Simulation summary

Formula & Symmetry & Case & Functional & Remark & Result \\
\hline
Ag3 Pt1 & P6$_3$/mmc & - & EAM (force field) & - & lowest optical phonon at the zone centre (negative if imaginary) 62.91 cm⁻¹ \\
Al2 Ba1 Ga2 Sr1 & P4mm & - & DFT-PBEsol & - & volume 25.6 Å³/atom \\
Ag3 Li1 Pd2 Y6 & I4mm & - & DFT-PBEsol & - & lowest optical phonon at the zone centre (negative if imaginary) 39.84 cm⁻¹ \\
Cd4 S1 Te4 Zn1 & R3m & biaxial ε$_∥$ = -1%, (11-20) plane & r2SCAN0 & - & calculated smallest direct gap 2.074 eV; energy relative to the unstrained cell 1.579 meV/atom; mean in-plane stress, positive in tension -0.803 GPa \\
Cd5 S2 Se3 & R3m & - & r2SCANh & - & calculated smallest direct gap 1.598 eV \\
Au3 Si1 & P6$_3$/mmc & - & HSE12s & - & volume 17.1 Å³/atom \\
La3Y2LuSe3S3 & Cm & - & DFT-PBEsol & - & calculated band gap 0.00 eV \\
Bi1 Ge1 Y1 & Cmcm & - & PBEsol+U+D3(BJ) & - & volume 23.6 Å³/atom \\
Br1 Cl5 Cs1 Si1 Tl1 & Imm2 & - & r2SCAN+SOC & - & calculated band gap 3.15 eV \\
Cu3Zn5 & Cmmm & on the lattice of Pt3Zn5 & r2SCAN+SOC & - & density of states within about 0.2 eV of the Fermi level 0.241 states/eV per atom \\
Pd5 Ta1 & Cmmm & biaxial ε$_∥$ = +1.6%, (010) plane & DFT-r2SCAN & - & lattice constant a 4.015 Å; lattice constant b 11.40 Å; lattice constant c 4.025 Å; density 12.85 g/cm³; mean distance to the nearest neighbour 2.719 Å; shortest distance from Ta to its first shell of neighbours 2.707 Å \\
Ti5InAl4 & P4/mmm & - & DFT-PBEsol & without LO-TO splitting & top optical phonon 321 cm-1 \\